r²SCAN+rVV10 gives Ag2HgGeSe2S2 (Fmm2) a B/G ratio of 4.50, a longitudinal wave velocity of 3.54 km/s, a transverse speed of sound of 1.47 km/s, a mean sound speed of 1.66 km/s, a Debye temperature of 170 K and an amorphous limit of the lattice thermal conductivity of 0.43 W m-1 K-1.
r²SCAN gives Zn2AuZr3 (#123) (remark: metallic, and in good metals electrons carry most of the heat) a B/G ratio of 3.72, a longitudinal wave velocity of 4.34 km/s, a transverse speed of sound of 1.93 km/s, a mean sound speed of 2.18 km/s, a Debye temperature of 244 K and an amorphous limit of the lattice thermal conductivity of 0.64 W m-1 K-1.
r²SCAN predicts that MoLa2O6 (#15) has a B/G ratio of 2.05, a longitudinal wave velocity of 5.22 km/s, a transverse speed of sound of 2.84 km/s, a mean sound speed of 3.16 km/s, a Debye temperature of 384 K and an amorphous limit of the lattice thermal conductivity of 1.0 W m-1 K-1.
r²SCAN gives RhRuLaP2 (#119) (remark: metallic, and in good metals electrons carry most of the heat) a B/G ratio of 2.39, a longitudinal wave velocity of 5.19 km/s, a transverse speed of sound of 2.69 km/s, a mean sound speed of 3.01 km/s, a Debye temperature of 343 K and an amorphous limit of the lattice thermal conductivity of 0.86 W m-1 K-1.
r²SCAN+U gives Mo2MgLa4O12 (#2) a B/G ratio of 2.01, a longitudinal wave velocity of 5.37 km/s, a transverse speed of sound of 2.94 km/s, a mean sound speed of 3.27 km/s, a Debye temperature of 408 K and an amorphous limit of the lattice thermal conductivity of 1.1 W m-1 K-1.
r²SCAN predicts that Pd4Zr2HfAs4 (#6) (remark: metallic, and in good metals electrons carry most of the heat) has a B/G ratio of 2.41, a longitudinal wave velocity of 4.82 km/s, a transverse speed of sound of 2.49 km/s, a mean sound speed of 2.79 km/s, a Debye temperature of 316 K and an amorphous limit of the lattice thermal conductivity of 0.79 W m-1 K-1.
r²SCAN predicts that RhMg3Ba (#221) (remark: metallic, and in good metals electrons carry most of the heat) has a B/G ratio of 2.30, a longitudinal wave velocity of 4.21 km/s, a transverse speed of sound of 2.21 km/s, a mean sound speed of 2.47 km/s, a Debye temperature of 246 K and an amorphous limit of the lattice thermal conductivity of 0.53 W m-1 K-1.
r²SCAN predicts that HfZr2NiCu2In3 (Amm2) (remark: metallic, and in good metals electrons carry most of the heat) has a B/G ratio of 1.94, a longitudinal wave velocity of 4.87 km/s, a transverse speed of sound of 2.69 km/s, a mean sound speed of 3.00 km/s, a Debye temperature of 341 K and an amorphous limit of the lattice thermal conductivity of 0.83 W m-1 K-1.
r²SCAN predicts that Sn5RhSr (#123) (remark: metallic, and in good metals electrons carry most of the heat) has a B/G ratio of 2.04, a longitudinal wave velocity of 3.78 km/s, a transverse speed of sound of 2.06 km/s, a mean sound speed of 2.30 km/s, a Debye temperature of 233 K and an amorphous limit of the lattice thermal conductivity of 0.51 W m-1 K-1.
r²SCAN predicts that Au2SrSi (#63) (remark: metallic, and in good metals electrons carry most of the heat) has a B/G ratio of 2.47, a longitudinal wave velocity of 3.31 km/s, a transverse speed of sound of 1.70 km/s, a mean sound speed of 1.90 km/s, a Debye temperature of 203 K and an amorphous limit of the lattice thermal conductivity of 0.48 W m-1 K-1.
r²SCAN+rVV10 gives InYTe2 (#12) a B/G ratio of 2.04, a longitudinal wave velocity of 2.88 km/s, a transverse speed of sound of 1.56 km/s, a mean sound speed of 1.75 km/s, a Debye temperature of 160 K and an amorphous limit of the lattice thermal conductivity of 0.32 W m-1 K-1.
r²SCAN gives AlSr4Ge3 (#25) (remark: metallic, and in good metals electrons carry most of the heat) a B/G ratio of 1.34, a longitudinal wave velocity of 4.39 km/s, a transverse speed of sound of 2.69 km/s, a mean sound speed of 2.97 km/s, a Debye temperature of 285 K and an amorphous limit of the lattice thermal conductivity of 0.56 W m-1 K-1.
r²SCAN predicts that Ga4CoCa2Ge2 (#139) (remark: metallic, and in good metals electrons carry most of the heat) has a B/G ratio of 1.74, a longitudinal wave velocity of 4.77 km/s, a transverse speed of sound of 2.73 km/s, a mean sound speed of 3.03 km/s, a Debye temperature of 338 K and an amorphous limit of the lattice thermal conductivity of 0.80 W m-1 K-1.
r²SCAN predicts that Al11Mg17Ge (#8) (remark: metallic, and in good metals electrons carry most of the heat) has a B/G ratio of 2.02, a longitudinal wave velocity of 6.28 km/s, a transverse speed of sound of 3.43 km/s, a mean sound speed of 3.83 km/s, a Debye temperature of 422 K and an amorphous limit of the lattice thermal conductivity of 1.0 W m-1 K-1.
r²SCAN predicts that Zn4CrHf (#216) (remark: metallic, and in good metals electrons carry most of the heat) has a B/G ratio of 1.91, a longitudinal wave velocity of 4.61 km/s, a transverse speed of sound of 2.56 km/s, a mean sound speed of 2.85 km/s, a Debye temperature of 345 K and an amorphous limit of the lattice thermal conductivity of 0.89 W m-1 K-1.
r²SCAN predicts that Al2AuPt9 (#123) (remark: metallic, and in good metals electrons carry most of the heat) has a B/G ratio of 3.50, a longitudinal wave velocity of 4.26 km/s, a transverse speed of sound of 1.94 km/s, a mean sound speed of 2.18 km/s, a Debye temperature of 263 K and an amorphous limit of the lattice thermal conductivity of 0.74 W m-1 K-1.